DFT results

Task: estimate the PBE result for an ilmenite magnesium titanate(0001) slab (film 14.0 angstroms in thickness).
Answer: surface energy γ 1.76 J m-2

Q: What does PBEsol give for the (11-20) surface of hcp Hf [P63/mmc] (9.6 Å film) (remark: doubtful: it includes the strain energy of another functional's geometry)?
A: The surface energy γ is 2.03 J m-2.

Task: estimate the WC result for a trigonal Al$_{2}$SrSi$_{2}$(11$\bar{2}$0) slab [P$\bar{3}$m1, trigonal] (film 8.4 angstroms in thickness) (remark: doubtful: it includes the strain energy of another functional's geometry).
Answer: surface energy γ 0.90 J m-2

Q: What does MACE-MPA-0 (machine-learned potential) give for the (11-20) surface of TlBiSe2 [R-3m] (8.6 Å film)?
A: The surface energy γ is 0.24 J m-2.

Q: What does MACE-MPA-0 (machine-learned potential) give for a monoclinic CuAl(010) slab [P2$_{1}$/m, monoclinic] (film 4.1 angstroms in thickness)?
A: The surface energy γ is 1.29 J m-2.

Task: estimate the r2SCAN result for the (100) surface of Ga2PAs [Pmn21] (5.9 Å film) (remark: doubtful: it includes the strain energy of another functional's geometry).
Answer: surface energy γ 0.85 J m-2

Q: What does PBEsol give for the (11-20) surface of HgZnSSe [P3m1] (4.0 Å film)?
A: The surface energy γ is 0.17 J m-2.

Task: estimate the r2SCAN result for a gamma-CuTi-type AgTi(100) slab (film 8.6 angstroms in thickness) (remark: doubtful: it includes the strain energy of another functional's geometry).
Answer: surface energy γ 1.80 J m-2

Q: What does PBE give for the (010) surface of HfZrO4 [P21/m] (7.1 Å film) (remark: doubtful: it includes the strain energy of another functional's geometry)?
A: The surface energy γ is 0.93 J m-2.

Task: estimate the MACE-MPA-0 (machine-learned potential) result for a monoclinic Zr$_{6}$CN$_{5}$(100) slab [C2/m, monoclinic] (film 4.8 angstroms in thickness).
Answer: surface energy γ 2.51 J m-2

Task: estimate the PBEsol result for an orthorhombic Nb$_{3}$CN$_{2}$(001) slab [Immm, orthorhombic] (film 9.4 angstroms in thickness).
Answer: surface energy γ 2.10 J m-2

Task: estimate the r2SCAN+rVV10 result for a cubic cesium hexafluoroaluminate(110) slab (film 6.5 angstroms in thickness).
Answer: surface energy γ 0.34 J m-2

Q: What does MACE-MPA-0 (machine-learned potential) give for the (110) surface of RuCoPtNi [P4mm] (3.7 Å film)?
A: The surface energy γ is 2.18 J m-2.

Task: estimate the PET-OMAD-S (machine-learned potential) result for the (110) face of tetragonal LuNbO$_{4}$ (lutetium niobate) [I4$_{1}$/amd, tetragonal] (film 10.1 angstroms in thickness).
Answer: surface energy γ 0.42 J m-2

Task: estimate the PBEsol result for the (100) surface of HfPtGe2 [Pmn21] (7.7 Å film) (remark: doubtful: it includes the strain energy of another functional's geometry).
Answer: surface energy γ 1.58 J m-2

Task: estimate the EAM (force field) result for a monoclinic Ni$_{2}$Fe$_{3}$(100) slab [C2/m, monoclinic] (film 11.3 angstroms in thickness).
Answer: surface energy γ 1.94 J m-2

Task: estimate the LDA result for a rhombohedral Pb$_{2}$STe(11$\bar{2}$0) slab [R$\bar{3}$m, rhombohedral] (film 6.7 angstroms in thickness) (remark: doubtful: it includes the strain energy of another functional's geometry).
Answer: surface energy γ 0.70 J m-2

Task: estimate the PBE result for a trigonal CoFe$_{2}$Mn(11$\bar{2}$0) slab [P3m1, trigonal] (film 6.1 angstroms in thickness) (remark: doubtful: it includes the strain energy of another functional's geometry).
Answer: surface energy γ 3.96 J m-2

Q: What does PBE give for a hexagonal CoRh(11$\bar{2}$0) slab [P$\bar{6}$m2, hexagonal] (film 6.6 angstroms in thickness)?
A: The surface energy γ is 2.31 J m-2.

Q: What does PBEsol give for a wolframite-type scandium tantalate(001) slab (film 10.2 angstroms in thickness)?
A: The surface energy γ is 1.44 J m-2.

Task: estimate the LDA result for a monoclinic Ge$_{2}$BiSbTe$_{5}$(010) slab [Cm, monoclinic] (film 12.3 angstroms in thickness) (remark: doubtful: it includes the strain energy of another functional's geometry).
Answer: surface energy γ 0.27 J m-2

Q: What does PET-OMAD-S (machine-learned potential) give for an orthorhombic TiZrSi$_{2}$(010) slab [Pmc2$_{1}$, orthorhombic] (film 15.4 angstroms in thickness)?
A: The surface energy γ is 2.33 J m-2.

Q: What does r2SCAN+D3(BJ)+SOC give for a monoclinic SnIn$_{3}$(010) slab [Cm, monoclinic] (film 8.3 angstroms in thickness) (remark: doubtful: it includes the strain energy of another functional's geometry)?
A: The surface energy γ is 0.37 J m-2.

Task: estimate the r2SCAN result for the (110) surface of TiHfCN [P4/mmm] (8.9 Å film) (remark: doubtful: it includes the strain energy of another functional's geometry).
Answer: surface energy γ 1.43 J m-2